Calculated properties

Within DFT (r2SCAN), the (0001) TiTlSbO6 surface (P312) is found to have a surface energy γ of 0.9 J/m2. Within DFT (r2SCAN), the (100) Sn3Be2Se3S3Br4 surface (P2/m) is found to have a surface energy γ of 0.2 J/m2.